First-principles data

compound  case  method  remark  isotropic part of the ²⁵Mg hyperfine tensor [MHz]  ²⁵Mg axial hyperfine parameter b (A∥ = a + 2b) [MHz]
B1 magnesium oxide  Fe on the Mg site, charge 0, spin 2, about C2h symmetry, nucleus: Mg with 6 O at 2.09 to 2.10 Å, 4.22 Å from the atom with the most spin, mean of 2 alike  hybrid DFT (HSE06)  the isotropic part lacks core polarization  -0.43  -0.10